Simulation summary

| Crystal | Symmetry | System | Functional | Remark | Result |
|---|---|---|---|---|---|
| bare anatase TiO2(101) | - | F atom (in F3Si; bonded to Si; one of 2 alike) of reacted SiF4 (split into F3Si (on O and Ti) and F (on Ti)), coverage 0.86 per nm² | r2SCAN ΔSCF on r2SCAN+rVV10 geometries | not checked against measurements; other products may be lower | F 1s core-level shift (CLS) from the line of F bound to Si in gas-phase SiF4 -2.05 eV; initial-state term of ΔEB(F 1s) relative to F attached to Si in SiF4 gas -0.56 eV; final-state contribution to the F 1s core-level shift relative to F bonded to Si in gas-phase SiF4 -1.49 eV |
| SiMe3(NMe2) adsorbed on bare amorphous HfO2 | - | coverage 0.84 per nm², intact | ωB97M-V//r2SCAN+rVV10 | not checked against measurements; one small patch, and a learned potential made the glass | adsorption energy, negative when adsorption is favourable -1.91 eV |
| bare molybdenum (110) substrate | - | gain peak (mostly the scissor of NH2 bonded to two Mo) in the infrared difference spectrum (after less before, reacting groups only, field normal to the surface, 20 cm-1 line width) of the step NH3 → NH2* + H* (NH3 dissociates at a bond to H), 1.1 nm² cell | r2SCAN+rVV10 | not checked against measurements; the product may have lower forms | gain in integrated IR intensity per cell, taken as that of one line of matching height 33 km/mol |
| reaction Al(N(CH3)2)2(acac)* → Al(N(CH3)2)(acac)* + N(CH3)2* on Al/Cu-terminated θ-CuAl2(101) | - | acac: acetylacetonate | rev-vdW-DF2 | this method puts whole depositions too far uphill | reaction energy relative to isolated adsorbed species, without coadsorbate interactions -0.37 eV |
| amorphous Ta2O5 with 4.7 OH groups/nm² | - | surface Ta atom (bonded to 5 O, and to N of the adsorbate; 3.8 Å below the adsorbate-free surface's top heavy atom) beside intact adsorbed aniline, coverage 0.79 per nm² | r2SCAN ΔSCF on r2SCAN+rVV10 geometries | its lab check passed, but had no case like this; one small patch, and a learned potential made the glass; the surface is metastable, as it has a lower form; less sure for a transition metal in a compound | Ta 4f7/2 binding energy shift relative to the substrate peak -0.30 eV; Ta 4f7/2 initial-state shift vs. the substrate line -0.26 eV; final-state contribution to the Ta 4f7/2 core-level shift relative to the substrate peak -0.04 eV |
| amorphous In-Zn oxide (In:Zn = 1:2) | - | Zn atom (with a share of the trapped electrons; neighbours O at 2.00, 2.00 and 2.15 Å; nearest metal Zn at 2.35 Å; 3.92 Å from the defect) at interstitial H (charge -1; as a hydroxyl; nearest metals Zn at 2.2 Å, In at 2.5 Å, Zn at 2.5 Å, Zn at 2.6 Å and Zn at 2.7 Å) | HSE06 ΔSCF on r2SCAN geometries | not checked against measurements; a learned potential made the glass; it may ionize in a larger cell; metals trap two of the electrons, and in HSE06 such forms are almost never as stable as charge +1; includes a lasting rearrangement of the glass; without the cell's charged background, about 0.2 eV higher per unit of positive charge | Zn 2p core-level binding energy shift relative to the Zn average in the defect-free film 0.14 eV |
| θ-Al2O3 | - | Hf_Al-Vac_Al associate, charge 0, spin 1, on the Al site with 4 O at a mean 1.77 Å and the Al site with 4 O at a mean 1.77 Å, about Cs symmetry, nucleus: O with 2 Al at 1.79 to 1.89 Å, with the most spin, mean of 2 alike | HSE06 | the ground state is unsure | Np↑ − Np↓ in the atom's PAW sphere 0.677 electrons |
| In-Ga-Zn oxide (amorphous, 5:1:3 metal atomic ratio) | - | In atom (bonded to 5 O; to 6 O without the defect; 2.35 Å from the defect) at an O vacancy (charge +2; the missing O was bonded to 2 In and 2 Zn; nearest metals Zn at 1.8 Å, Zn at 2.0 Å, In at 2.4 Å, In at 2.4 Å and Ga at 3.1 Å) | r2SCAN | such values missed their lab check, which had only other elements; a learned potential made the glass; includes a lasting rearrangement of the glass | quadrupole coupling constant C_Q of ¹¹⁵In 224 MHz; asymmetry ηQ of the quadrupole coupling tensor 0.82 |
| reaction Ni(EtCp)2* → Ni(cyclo[C(CHCH3)CHCHCHCH])(EtCp)* + H* on Al/Ni-terminated NiAl(110) precovered with 21.9 Ni per nm² | - | 1.64 nm² cell | harmonic transition-state theory on optB88-vdW//rev-vdW-DF2 | the same calculation in rev-vdW-DF2 missed its lab check on clean surfaces' barriers; the program warned about an electronic state; may be too fast, as any rise to the separated fragments isn't counted | decadic logarithm of the forward rate coefficient in s⁻¹ at 200 °C 6.7; decadic logarithm of the forward rate coefficient in s⁻¹ at 300 °C 7.8; decadic logarithm of the forward rate coefficient in s⁻¹ at 400 °C 8.5; log10 of the reactive sticking coefficient at 300 °C 0.0 |
| MoCl5 adsorbate on the clean (110) surface of tantalum | - | coverage 0.81 per nm², intact | rev-vdW-DF2 | at best metastable, as a reacted form is lower in r2SCAN+rVV10 | shortest Mo_ads–Ta_surf bond distance 2.64 Å |
| layer of (100)-oriented o-Hf0.5Zr0.5O2 with an amorphous SiO2 underlayer | - | O vacancy with added 2 H (charge +4; 0.4 Å into the amorphous SiO2 from the interface; nearest its centre are O at 0.6 Å, H at 1.2 Å and Si at 1.2 Å) in a stack | PBEsol on HSE06 geometries | atoms' shifts narrowly missed their lab check; one small model of the interface; the alloy is an ordered stand-in; the passivant doesn't stay bonded at the defect | initial-state shift in the 1s binding energy of one oxygen atom caused by the defect centered 4.7 Å away 0.82 eV; initial-state shift in the 2p binding energy of one silicon atom caused by the defect centered 4.7 Å away 0.94 eV; initial-state shift in the 2p binding energy of one silicon atom caused by the defect centered 5.4 Å away 0.76 eV; initial-state shift in the 4f binding energy of one hafnium atom caused by the defect centered 5.5 Å away 0.90 eV; initial-state shift in the 1s binding energy of one oxygen atom caused by the defect centered 5.5 Å away 0.88 eV; initial-state shift in the 1s binding energy of one oxygen atom caused by the defect centered 6.0 Å away 0.77 eV |
| CH2CH2OH adsorbed on O-precovered Ru(0001) with 9.8 O atoms per nm² | - | 1.02 nm² cell | rev-vdW-DF2 | this method missed its lab check on clean surfaces | energy of formation from CH4(g), H2O(g) and H2(g) 1.34 eV; change in adsorption energy relative to the clean surface (positive = weaker binding) 0.15 eV |
| atomic fluorine on the (111) surface of ferromagnetic nickel | - | the most weakly bound atom of an adsorbed layer of 10.5 F atoms/nm² (5 per cell), with the others left on the surface, most stable site | rev-vdW-DF2 | - | maximum host-atom displacement induced by all F atoms in the cell 0.14 Å; energy needed to deform the host lattice to accommodate all F atoms in the cell 0.18 eV |
| amorphous InGaZnO4 of low density (4.75 g/cm³) | - | Zn atom (bonded to 3 O; 3.60 Å from the defect) at an O vacancy with one H 3.0 Å away (charge -1; as H on metal; the missing O was bonded to 2 In and 1 Zn; the metals nearest to the vacant site are In at 1.4 Å, In at 2.4 Å, Zn at 2.6 Å, Ga at 3.1 Å and In at 3.7 Å) | r2SCAN | such values missed their lab check; a learned potential made the glass; metals trap two of the electrons, and in HSE06 such forms are almost never as stable as charge +1 | ⁶⁷Zn NMR quadrupolar coupling parameter C_Q 46.9 MHz; asymmetry ηQ of the quadrupole coupling tensor 0.71 |
| OsAl | Pm-3m | Rh on Os's site | optB86b-vdW on r2SCAN geometries | not checked against measurements | Rh impurity formation energy, referenced to bulk Rh and bulk Os -1.38 eV |
| CuAu-I ordered In0.5Ga0.5As | P-4m2, #115 | Be_Ga-Te_As associate, In and Ga in alternate (001) planes (the real alloy is mostly random), charge 0, Cs symmetry, local vibrational mode: the 2nd highest of 3 | r2SCAN | - | fractional contribution of the defect's beryllium atom to the kinetic energy of the mode 0.93; kinetic energy distribution (KED) fraction for the more strongly contributing of 2 As atoms located 2.30 Å from the defect Be 0.03; kinetic energy distribution (KED) fraction for the more weakly contributing of 2 As atoms located 2.30 Å from the defect Be 0.03; vibration angle of the defect's Be atom with respect to the c-axis 89 ° |
| bare β-Si3N4(0001) | - | N atom (in C6H17N2Si; bonded to 2 C and Si, and to Si of the surface; N-C 1.49 to 1.50 Å, N-Si 2.14 Å, N-surface Si 1.80 Å) of reacted SiMe2(NMe2)2 (split into C6H17N2Si (on N and Si) and H (on N)), coverage 0.67 per nm² | r2SCAN+rVV10 | the surface is metastable, as it has a lower form; other products may be lower | z − z(top heavy atom of the adsorbate-free surface) 1.4 Å |
| Ir(111) with 8.8 O/nm² on the terrace | - | etch step *IrO2 + *O → IrO3(g) (the Ir is an adatom, and takes O from the terrace), 1.02 nm² cell | RPBE//r2SCAN+rVV10 | not checked against measurements; a higher saddle may lie on the way; its electronic state is in doubt; the open-shell product is less sure | Ea,overall (largest rise from any state to a later one, incl. desorption) 0.69 eV |
| reaction Ti(CH3)2Cp2(g) + 5 Al(CH3)3(g) + 17/2 H2(g) → Al3Ti(s) + 2 AlCp(g) + 17 CH4(g) | - | - | CCSD(T) with measured sublimation enthalpies and rev-vdW-DF2's formation energy of the solid | - | reaction enthalpy at 298 K -8.10 eV |
| In-Ga-Zn oxide (amorphous, 4:1:1 metal atomic ratio) | - | In atom (bonded to 6 O at 2.14 to 2.26 Å), defect-free, quenched sample 5 | LAK on r2SCAN geometries | such values missed their lab check, which had only other elements; a learned potential made the glass; the sign means little, as η is near 1 | quadrupole coupling constant C_Q of ¹¹⁵In 126 MHz |
| Mo(PF3)6 adsorbed on Si-terminated Mo5Si3(110) | - | - | detailed balance with unit sticking on optB88-vdW//rev-vdW-DF2 | the same calculation in rev-vdW-DF2 missed its lab check on binding energies | base-10 logarithm of the desorption rate constant in s⁻¹ at 200 °C 11.0; base-10 logarithm of the desorption rate constant in s⁻¹ at 300 °C 12.0; base-10 logarithm of the desorption rate constant in s⁻¹ at 400 °C 12.8 |
| reaction of HF with Ge(OH)–OGeOH (model compound for GeO) that cleaves the Ge–O linkage in aqueous solution | - | 3 further explicit waters, etchant at 1 mol/L, associative path | ωB97M-V/C-PCM//B3LYP-D4 | this method missed its lab check; no saddle was found, so a constrained structure stands in for it | Gibbs energy change at 25 °C on going from the separated reactants to transition state 1 (Ge-F formation accompanied by 2 H transfers) 28.3 kJ/mol; Gibbs energy of the fourth transition state relative to the separated reactants (Ge-O forms and Ge-O breaks, 25 °C) -10.2 kJ/mol |
| reconstructed amorphous SiO2 with F | - | one impact of a neutral 25 eV Xe atom, incident along the normal, aimed at a point 0.1 Å from the highest Si atom, on a line that passes 0.89 Å from F 0.8 Å above the top and 0.10 Å from Si 0.4 Å below the top, slab at 0 K, depths below the host's highest atom, negative above it | r2SCAN molecular dynamics | the total energy wasn't well conserved; one trajectory, not a mean; a learned potential made the glass | projectile kinetic energy Ek at time 1.3 fs 25.01 eV; projectile kinetic energy Ek at time 11.6 fs 24.92 eV; projectile kinetic energy Ek at time 22.4 fs 24.07 eV; projectile kinetic energy Ek at time 33.6 fs 20.06 eV; projectile kinetic energy Ek at time 46.3 fs 14.46 eV; projectile kinetic energy Ek at time 62.8 fs 6.74 eV |
| Gd/Ta co-substituted rutile TiO2 (1 Gd and 1 Ta per 16 f.u., each replacing one Ti) | - | lowest arrangement found, stress-free, space group Cm, the ideal rutile cell's axes a ≤ b | PBEsol on r2SCAN+rVV10 geometries | not checked against measurements; the rutile cell can't hold a distortion that may lower it | ⟨Z*aa⟩ of Ta 7.40 e; ⟨Z*bb⟩ of Ta 7.40 e; average dynamical effective charge of tantalum in the c direction 8.56 e; ⟨Z*aa⟩ of O -3.04 e; ⟨Z*bb⟩ of O -3.04 e; average dynamical effective charge of oxygen in the c direction -3.61 e |
| baddeleyite (ZrO2) | - | Ta_Zr-H_i associate, charge +1, spin 1/2, about C1 symmetry, nucleus: O with 1 Ta at 2.15 Å and 3 Zr at 2.18 to 2.28 Å, 2.15 Å from the atom with the most spin | r2SCAN on HSE06 geometries | this charge is never the stable one | oxygen-17 quadrupole coupling constant (QCC) 1.07 MHz; Voronoi atomic spin population ρ 0.027 electrons |
| Ca-doped polar orthorhombic Hf0.5Zr0.5O2 (Pca2₁) with Ca on 6.25% of cation sites and charge-compensating vacancies on 3.12% of O sites | - | (001) film at 0% biaxial strain, one quasi-random Hf15Zr15Ca2O62 cell, uniform polarization reversal through the tetragonal structure | r2SCAN+rVV10 | - | V‡ per cation site 33.81 Å^3; computed electronic band gap (at the transition state) 4.21 eV |
| Na2Si2O5 in non-crystalline form | - | reaction Na-O + NH3 → Na-NH2 + H-O of one molecule with one Na-O bond, mean over 3 typical bonds | rev-vdW-DF2 on r2SCAN+rVV10 geometries | the same calculation in r2SCAN+rVV10 missed its lab check on reaction energies; a learned potential made the glass; the search is unsure in glasses with a metal; many such bonds gave no path; at some sites the attacked bond doesn't fully break; at some sites it includes a lasting rearrangement of the glass | overall reaction energy from the free gas molecule and guest-free glass to the product (negative if downhill) 1.76 eV |
| Sb-site-doped AlSb (F-43m) with 5.4×10²⁰ Si atoms per cm³ (3.12% of that sublattice) | - | periodic array of neutral dopants, at the undoped r2SCAN+rVV10 lattice, no spin-orbit coupling | HSE06 on r2SCAN geometries | not checked against measurements | EV(doped) − EV(undoped) with the host cores aligned 0.083 eV; remaining spectral weight at the top of the valence band 99 %; Si character at the top of the valence band 2.0 %; ΔE_CBM (doped minus undoped, host cores aligned) 0.040 eV; remaining spectral weight at the bottom of the conduction band 100 %; Si-projected weight of the conduction-band edge 0.6 % |
| near-interfacial arsenic vacancy in the Al2O3/In0.5Ga0.5As(110) system | - | 0.6 Å into the In0.5Ga0.5As from interface 1, the upper (110) face of In0.5Ga0.5As against Al2O3, at a site bonded to 1 Al + 2 Ga + 1 In | r2SCAN | one site in one model; the same calculation in HSE06 missed its lab check | effective electron correlation energy, U_eff, of the defect in charge state +2 -0.29 eV; effective electron correlation energy, U_eff, of the defect in charge state +1 0.88 eV |
| Cu diffusion along the coincidence interface of Ru(0001) with bcc Ta(110) | - | matched at 6:5 surface cells, rotated by 19.5°, Ta strained by 0.2% and -1.8% | RPBE | the same calculation in r2SCAN missed its lab check; an idealized interface | relative energy of substitutional Cu, referenced to the most stable Cu state there 0.00 eV |
| 4H-SiC | P63mc | interstitial Fe, 4H polytype, charge +2, atom: Si with 4 C at 1.79 to 1.96 Å and 1 Fe at 2.11 Å, 2.1 Å from the defect | HSE06 ΔSCF on r2SCAN geometries | such values missed their lab check; the frozen core may make Si's shifts 10 to 20% too large | Si 2p XPS chemical shift vs. the equivalent site in the defect-free crystal 1.36 eV; ΔEB(Si 2p) relative to the perfect-crystal Si site average 1.38 eV |
| am-Ga2O3 | - | Ga atom (bonded to 5 O at 1.85 to 2.10 Å) (the higher in coupling of 2 such), defect-free, quenched sample 7 | LAK on r2SCAN geometries | such values missed their lab check; a learned potential made the glass | nuclear quadrupole coupling constant C_Q of ⁷¹Ga -6.3 MHz |